DFT results

## adsorbed bismuth cluster of 4 atoms on clean α-Al2O3(0001), energetically best arrangement flat on the substrate
r2SCAN+rVV10 results
remark: the flat form isn't level
d_min(Bi-Bi) in the cluster: 2.96 Å
nearest-neighbor distance to a surface O atom: 2.30 Å
cluster net charge from Bader analysis: 0.11 e
cluster net spin magnetic moment from Hirshfeld analysis: 0.0 Bohr magnetons
cluster–support adhesion energy, E_adh (gas-phase cluster fixed in the adsorbed geometry as reference, positive for binding): 2.56 eV